Computed values

Ag6Ti2HfMg3 (space group Cmmm) (-2% uniaxial strain along [100]) was studied in PBEsol+DMFT, where its largest screened d-shell local moment in the paramagnetic phase equals 0.720 μ_B, its max. d-shell μ_inst equals 1.796 μ_B and its m*/m_band equals 1.453. PtTaSe4 (space group P2/m) (at 2 GPa) was studied in r2SCAN+D3(BJ), where its mean atomic volume equals 22 Å3/atom.